Calculations on the reaction SiHCl3(g) → SiCl3* + H* (dissociative adsorption) at the two atoms of one dimer (bare Si and bare Si) on otherwise chlorine-terminated Si(001)-2×1 surface (2.36 nm² supercell) with r2SCAN+rVV10 (remark: this method missed its lab check on barriers) yield a ΔE‡ relative to the adsorbed reactants of 0.69 eV, a transition state energy ETS referenced to the non-interacting reactants of 0.08 eV, a reverse barrier of 2.31 eV and an overall barrier Eb (biggest climb from any state to a downstream state in the energy diagram) of 0.69 eV.

With HSE06-D3(BJ)//r2SCAN+rVV10, we obtain for the reaction O-HfCl3* + H2 → O-HfHCl2* + HCl (co-reactant's ligand exchange; following O-H* + HfCl4 → O-HfCl3* + HCl; the grafted Hf is bonded to one O and one OH of the surface) on α-cristobalite SiO2(101) with 4.9 single silanols per nm² (1.63 nm² cell) (remark: r2SCAN+rVV10 missed its lab check on barriers) an activation energy with respect to the adsorbed reactant of 1.66 eV, a relative energy of the transition state (zero = separated reactants) of 1.56 eV, a ΔE‡_rev (adsorbed products) of 0.11 eV and an effective energy barrier including the desorption step (largest climb from any state to any later state) of 1.96 eV.

With rev-vdW-DF2//r2SCAN+rVV10, we obtain for the reaction Si2H6(g) → Si2H5* + H* (dissociative adsorption; Si2H5 goes to the Ge atom and H to the Si atom) at neighbouring atoms of two dimers in one row (bare Si and bare Ge) on clean Si(001)-(2×1) (2.36 nm² surface cell) (remark: r2SCAN+rVV10 missed its lab check on barriers; a state with two lone dangling bonds may have a lower, spin-polarized form) an activation energy with respect to the adsorbed reactant of 0.47 eV, a relative energy of the transition state (zero = separated reactants) of -0.11 eV, a reverse barrier of 1.51 eV and a max(Ej − Ei) over all states i and later states j of the reaction path of 0.47 eV.

Calculations on the etch step (*N)2SiF2 + HF(g) + H2O(g) → (*N)SiF3 + *NH + H2O(g) (HF breaking the Si-N back bond, with H2O as the proton's relay; once the site has reacted with 1 HF) on a-Si₃N₄ surface at coverages of 4.3 nm⁻² for NH₂ and 4.3 nm⁻² for NH (at the silicon atom that originally has 1.59 and 1.61 Å Si-F bonds and 1.73 and 1.75 Å Si-N bonds, losing the 1.73 Å bond, 1.16 nm² per cell) with r2SCAN+rVV10 (remark: this method missed its lab check on barriers; its edge-sharing tetrahedra may be unusually reactive; one patch of a glass that a learned potential made; one site of one small amorphous model; the surface is metastable, as it has a lower form) yield a reaction barrier measured from the adsorbed initial state of 1.27 eV, a transition state energy ETS referenced to the free reactants of 0.13 eV and a ΔE‡_rev (adsorbed products → TS) of 0.96 eV.